Crystal & System & Functional & Remark & Result \\
\hline
Σ7 (0001) twist grain boundary in hcp Ru & - & DFT-PBEsol & the same calculation in r2SCAN missed its lab check & GB energy 1.212 J/m^2 \\
clean Si(001)-2×1, with one Sn atom in the nearest like top site that isn't bonded to the site & reaction SiH2Cl2(g) → SiHCl2* + H* (dissociative adsorption) at the two atoms of one dimer (bare Si and bare Si), 2.36 nm² cell & HSE06-D3(BJ)//r²SCAN+rVV10 & not checked against measurements & adsorption energy before reaction, E(adsorbed) − E(separated) -0.68 eV; reaction energy ΔE, separated reactants → product -2.48 eV \\
a-Si₃N₄ surface bearing 4.3 NH₂ groups and 4.3 NH groups per nm² & reaction C4H7O2* + H* → C3H8 + CO2* at a full inhibitor layer of butanoic acid (bound by nPrCOOH + NH2* → C4H7O2* + NH3; 4.3 per nm²), surface cell area 1.16 nm² & r²SCAN+rVV10 & this method missed its lab check on layers' densities and losses; its edge-sharing tetrahedra may be unusually reactive; one patch of a glass that a learned potential made; the slab has a lower form & energy barrier 3.61 eV; reaction energy with products adsorbed 0.32 eV; reaction energy including product desorption 0.63 eV; energy cost of desorbing the volatile by-product 0.31 eV \\
Si & (Mnᵢ + B_{Si}) complex, charge 0, spin 2, about Cs symmetry, nucleus: Si with 4 Si at 2.35 to 2.47 Å and 1 Mn at 2.41 Å, 2.41 Å from the atom with the most spin & DD-PBE0 on HSE06 geometries & - & ∫(ρ↑ − ρ↓) dV over the atom's Voronoi cell 0.078 electrons \\